First-principles data

[HISS] interstitial O atom in the vicinity of the a-SiO₂/a-InGaZnO₄ interface, 1.8 Å into the amorphous InGaZnO4 from interface 1, bonded to 1 In + 1 Si + 1 Zn at charge +2, bonded to 1 In + 1 Si + 1 Zn at charge -2 (remark: one site in one model; includes a wider rearrangement of the stack; the defect moves or rebonds away from this site; not converged with the cell's size; its depth differs with its charge; the same calculation in HSE06 missed its lab check): Et − Ev (0/-2), a-InGaZnO₄ = 2.27 eV
[HSE06] near-interface C_O plus F in an a-Al₂O₃/a-InGaZnO₄ stack, d_int = 1.2 Å (in a-InGaZnO₄, from interface #1) (remark: one site in one model; one charge is only metastable; the glass itself may hold the carrier; the defect moves or rebonds away from this site; includes a wider rearrangement of the stack; its depth differs with its charge; this method missed its lab check): Et − Ev (+1/0), a-InGaZnO₄ = 2.93 eV